Computed values

SCAN run on AlCu2Co [P4/mmm, No. 123] finished: calculated band gap Eg = 0.00 eV
PBE run on Al2MgSe4 [Fd-3m, No. 227] finished: calculated min. direct gap = 1.838 eV
PBEsol run on VGeSi [I4mm, No. 107], on the lattice of WGeSi finished: ρab (phonon-limited, 300 K) = 13.25 micro-ohm cm, c-axis resistivity due to electron-phonon scattering at 300 K = 16.96 micro-ohm cm, λ = 0.255, mean free path of electrons at 300 K = 9.060 nm
PBEsol run on 6H-carborundum [P63mc, No. 186], -1.5% uniaxial strain along [0001] finished: electron effective mass = 0.43 m0 [observed: unstrained SiC (6H, P63mc): electron mass 0.61 m_e]
rVV10 run on NbTa2N3 [P-6, No. 174] finished: formation energy per atom = -1.21 eV per atom
r2SCAN run on MoHfC [P3m1, No. 156] finished: calculated band gap Eg = 0.00 eV
r2SCAN run on β-lithium aluminide [Fd-3m, No. 227], +1% uniaxial strain along [110] finished: V/N = 16.1 Å³/atom
PET-OMAD-S (machine-learned potential) run on perovskite-type Sc3BIn (remark: without LO-TO splitting) finished: highest Γ-point phonon frequency = 436 1/cm
PET-OMAD-S (machine-learned potential) run on Na2ICl [P4/mmm, No. 123] finished: V/N = 28.1 Å³/atom
PET-OMAD-S (machine-learned potential) run on hcp metallic silver (remark: without LO-TO splitting) finished: highest Γ-point phonon frequency = 172 1/cm
HSE06@PBE run on Al2BAs3 [P3m1] finished: calculated min. direct gap = 1.143 eV
PET-OMAD-S (machine-learned potential) run on BV2 [P-3m1] finished: elastic stiffness constant C44 = 50.35 GPa, νH = 0.368, aggregate compressional wave velocity VP = 6.862 km s⁻¹, polycrystalline transverse sound velocity = 3.138 km s⁻¹, ΘD (elastic) = 472.2 K